First-principles data

When La₂Cd₃Ga₂ (No. 12) is calculated with HSE12, the DOS near EF (about ±0.4 eV) is 0.448 states/eV per atom. When IrRh (No. 59) is calculated with PBEsol+DMFT, the max. long-lived d moment (PM state) is 0.100 μB, the highest instantaneous on-site magnetic moment of the d electrons is 1.292 μB and the quasiparticle mass enhancement factor m*/mb is 1.104. When O-site F (next to 3 Cr and 2 Mg) in CaTi2O4-type magnesium chromite (1 in 24) is calculated with r2SCAN (remark: not the ground state; doubtful: the moment doesn't fit the electron count, so bands are partly filled on this k-mesh), the net μ_spin per cell is 35.12 μB and the maximum local spin moment is 2.522 μB. When a (11-20)-oriented Y₅P₄Sb surface (No. 166) (4.0 Å film) is calculated with r2SCAN, the electron affinity (EA) is 3.30 eV. When MnCo5Ga2 (I4/mmm) is calculated with r2SCAN, the volume per atom is 11.6 Å³/atom. When the (10-10) surface of Pd3Au3Ag (P63/m) (12.9 Å film) is calculated with HSE06, the DOS near EF (about ±0.2 eV) is 0.255 states/eV per atom. We ran r2SCAN on PtCu3 (R-3m) and found that its volume per atom is 12.7 Å³/atom. When the (110) surface of Ta5Nb4Ru (P4/mmm) (9.1 Å film) is calculated with HSE06 (remark: doubtful: it includes the strain energy of another functional's geometry), the surface energy γ is 2.50 J/m². We ran r2SCAN on Ta-site Hf (site 2 of 3) in Ta₆NbN₇ (No. 6) (1 in 12) (remark: doubtful) and found that its substitution energy E_sub is -0.18 eV. When V₂Pd₉Bi (No. 123) is calculated with PBEsol, the DOS near EF (about ±0.4 eV) is 0.910 states/eV per atom, the spin polarization P close to the Fermi level is 53.90 % and the maximum local spin moment is 1.231 μB. We ran r2SCAN on V₅S₄ (No. 87) and found that its DOS near EF (about ±0.2 eV) is 0.604 states/eV per atom. When SrRuNiSi₂ (No. 119) is calculated with r2SCAN, the DOS near EF (about ±0.4 eV) is 0.395 states/eV per atom.